First-principles data

DFT-PBEsol gives the (102)-twin boundary in the C54 form of TiSi₂ (with a the shortest axis and c the longest) (remark: not checked against measurements) an excess energy of the grain boundary per unit area of 1.092 J/m^2.
DFT-r2SCAN predicts that the (30-31)[1-210] symmetric tilt grain boundary in hcp Ru (remark: this method missed its lab check; a lower structure may exist) has an excess energy of the grain boundary per unit area of 1.729 J/m^2 and an excess volume per unit area of 0.17 Å.
DFT-PBEsol gives the Σ13 (510)[001] symmetric tilt grain boundary in diamond-cubic C (remark: not checked against measurements; a lower structure may exist) an excess energy of the grain boundary per unit area of 3.941 J/m^2.
DFT-PBEsol predicts that fcc Cu with a Σ19 (116)[1-10] symmetric tilt grain boundary (remark: the same calculation in r2SCAN missed its lab check; a lower structure may exist; may depend on the cell's size) has an excess energy of the grain boundary per unit area of 0.786 J/m^2.
RPBE predicts that the asymmetric 43.2° grain boundary (5 -8 4)/(-10 -2 1) (Σ35) in L12 Al3Sc (remark: not checked against measurements) has an excess energy of the grain boundary per unit area of 0.94 J/m^2.
DFT-PBEsol predicts that the (118)[1-10] symmetrical tilt grain boundary in C11b MoSi₂ (remark: not checked against measurements) has an excess energy of the grain boundary per unit area of 2.172 J/m^2.
DFT-PBEsol gives the asymmetric 46.4° grain boundary (12 -11 5)/(16 -3 -5) (Σ29) in bcc Mo (remark: not checked against measurements) an excess energy of the grain boundary per unit area of 2.13 J/m^2.
DFT-r2SCAN predicts that the asymmetric 40.5° grain boundary (5 -14 3)/(-5 -13 6) (Σ23) in fcc Al (remark: not checked against measurements; sensitive to the k-points) has an excess energy of the grain boundary per unit area of 0.75 J/m^2.